[a mean-field microkinetic model on rev-vdW-DF2 (worse than guessing on published processes)] thermal ALD of RuAl on Al-terminated RuAl(100) from Ru(Me-amd)2(CO)2, then Al(CH3)3, doses: 10 Pa for 2 s then 100 Pa for 10 s, with 5 s purges, Me-amd: N,N'-dimethylacetamidinate (remark: this model missed its lab check; depends on steps whose barriers are unknown; growth from the precursor alone may be false; the precursor already loosens a ligand as it lands; the model has no sink for the precursor's carbon, so any that stays limits growth; no growth of RuAl, with solid C favoured; that may be false, as this functional puts deposition too far uphill): net per-cycle Al growth at 100 °C = 0.00 atoms/nm², net per-cycle Ru growth at 100 °C = 0.00 atoms/nm²